formula	space group	functional	result
orthorhombic RhTi2B2	Pbam	r2SCAN meta-GGA	ΔE_f -0.96 eV per atom
hexagonal Pd3YH	P6_3/mmc	r2SCAN meta-GGA	net magnetization 0.00 μ_B/atom